| formula | symmetry | case | method | shortest W–W bond length at peak stress among bonds present in the unstrained crystal [Å] | max. W-W interatomic distance at max. stress (zero-strain neighbor list) [Å] |
|---|---|---|---|---|---|
| tungsten | Pm-3n, cubic | A15 phase, under uniaxial tensile stress along [111] | DFT-r2SCAN | 2.6 | 3.07 |